Computed values

theta-tantalum nitride, diffusion of the Pd_Ta-Va_Ta complex, path: the lowest for long-range travel within one plane; RPBE (remark: a rival form or path lies close; not checked against measurements); lowest eigenvalue of the saddle-point elastic dipole tensor relative to the orientation-averaged ground state (positive for lattice expansion): 2.5 eV; middle eigenvalue of ΔP = P_saddle − ⟨P_ground state⟩, with ⟨ ⟩ the average over orientations (positive for lattice expansion): 3.2 eV; ΔP_max, largest principal elastic dipole of the transition state after subtracting the orientation-averaged ground-state dipole (positive for dilatation of the crystal): 13.9 eV
cubic Y2O3 [Ia-3], In migration by the vacancy mechanism, path: the lowest for long-range travel, on Y's site, paired with a vacancy of Y, charge -3; HSE06 (remark: a rival form or path lies close; not checked against measurements); lowest eigenvalue of the saddle-point elastic dipole tensor relative to the orientation-averaged ground state (positive for lattice expansion): -9.6 eV; middle eigenvalue of ΔP = P_saddle − ⟨P_ground state⟩, with ⟨ ⟩ the average over orientations (positive for lattice expansion): -0.2 eV; ΔP_max, largest principal elastic dipole of the transition state after subtracting the orientation-averaged ground-state dipole (positive for dilatation of the crystal): 10.3 eV
α-titanium, diffusion of the Ni_Ti-Va_Ti complex, path: the lowest for long-range travel within one plane; r2SCAN (remark: a rival form or path lies close; the same calculation in PBEsol missed its lab check); lowest eigenvalue of the saddle-point elastic dipole tensor relative to the orientation-averaged ground state (positive for lattice expansion): -1.7 eV; middle eigenvalue of ΔP = P_saddle − ⟨P_ground state⟩, with ⟨ ⟩ the average over orientations (positive for lattice expansion): 0.3 eV; ΔP_max, largest principal elastic dipole of the transition state after subtracting the orientation-averaged ground-state dipole (positive for dilatation of the crystal): 3.9 eV
alpha-quartz GeO2 [P3121], S migration by the interstitial mechanism, path: the lowest for long-range travel along one line, charge 0; PBEsol (remark: a rival form or path lies close; not checked against measurements); lowest eigenvalue of the saddle-point elastic dipole tensor relative to the orientation-averaged ground state (positive for lattice expansion): -3.7 eV; middle eigenvalue of ΔP = P_saddle − ⟨P_ground state⟩, with ⟨ ⟩ the average over orientations (positive for lattice expansion): -1.7 eV; ΔP_max, largest principal elastic dipole of the transition state after subtracting the orientation-averaged ground-state dipole (positive for dilatation of the crystal): 5.5 eV